First-principles data

gaseous TiF2Cl⁻, triplet, anion of: chlorodifluorotitanium | ωB97X-D3(BJ) (remark: a ground state's spin is unsure) | Hirshfeld atomic charge of Ti: 0.19 e | Hirshfeld atomic charge of each F: -0.37 e | Hirshfeld atomic charge of Cl: -0.44 e | Hirshfeld atomic spin population of titanium: 1.90 | per-atom F Hirshfeld spin population: 0.02 | Hirshfeld atomic spin population of chlorine: 0.07
amorphous indium gallium zinc oxide with an atomic ratio of In:Ga:Zn = 2:3:1, O atom (bonded to 2 In and 1 Ga; to 3 In and 1 Ga without the defect; 2.19 Å from the defect) at an O vacancy holding one H (charge +1; as H on metal; the missing O was bonded to 1 In and 2 Ga; nearest metals Ga at 2.0 Å, In at 2.0 Å, Ga at 2.4 Å, Ga at 3.5 Å and Zn at 3.5 Å) | r2SCAN (remark: such values missed their lab check; a learned potential made the glass; the sign means little, as η is near 1) | ¹⁷O quadrupolar coupling constant C_Q: 4.34 MHz | quadrupolar asymmetry: 0.99
gas-phase reaction TaCl4(OiPr) → TaCl4 + OiPr | ωB97M(2)//PBE0-D3(BJ) (remark: not checked against measurements) | bond dissociation enthalpy (BDE) at 298 K: 411.7 kJ/mol
Si (space group Fd-3m, no. 227), In_Si at the (111) extrinsic stacking fault, charge 0, with its carrier, as in a heavily doped crystal | PBEsol on rescaled r2SCAN geometries (VASP) (remark: not checked against measurements) | segregation energy at the site closest to the fault plane (negative = bound): -0.085 eV | ΔE_seg (most favorable site near the fault, negative = segregation favored): -0.114 eV